{"compound": "surface step (CH3)3CN* + O* → CH3C(CH2)(CH3)N* + OH* on the (110) face of molybdenum", "method": "harmonic transition-state theory on optB88-vdW//rev-vdW-DF2", "remark": "the same calculation in rev-vdW-DF2 missed its lab check on barriers", "log10 of the forward rate constant in s⁻¹ (200 °C, per site at unit coverages)": -4.3, "log10 of the forward rate constant in s⁻¹ (300 °C, per site at unit coverages)": -1.4, "log10 of the forward rate constant in s⁻¹ (400 °C, per site at unit coverages)": 0.6, "log10 of the backward rate constant in s⁻¹ (300 °C, per site at unit coverages)": 7.3}
{"compound": "N2H4* → 2 NH2* step on Ru(0001) bearing an adlayer of 5.9 NH/nm²", "system": "simulation cell of 1.02 nm² in the surface plane", "method": "harmonic transition-state theory on r²SCAN+rVV10//rev-vdW-DF2", "remark": "the same calculation in rev-vdW-DF2 missed its lab check on clean surfaces' barriers", "log10 of the forward rate constant in s⁻¹ (200 °C)": 9.6, "log10 of the forward rate constant in s⁻¹ (300 °C)": 10.2, "log10 of the forward rate constant in s⁻¹ (400 °C)": 10.7}